Calculated properties

Compound & Space group & Method & Result \\
\hline
HfNbO3N & P21 & r²SCAN with the gap of HSE06, with independent particles & Im(ñ) of the film at 532 nm 0.00; n_film(532 nm) 2.57 \\
AgTe4 & C2 & r²SCAN+rVV10 & volume 31.1 Å3/atom \\